Computed values

With rev-vdW-DF2, we obtain for the reaction Ni(acac)2* → Ni(acac)* + acac* on Ni/Si-terminated NiSi(111) precovered with 2.6 Si per nm² (1.54 nm² cell, acac: acetylacetonate) (remark: DFT didn't follow the whole path) a Ni-O distance in the transition state (breaking bond) of 2.02 Å, a magnitude of the transition state's imaginary frequency (rigid slab) of 46 cm-1, a net Bader charge on the adsorbate in the transition state of -2.14 e and a zero-point correction to the forward barrier of 0.00 eV.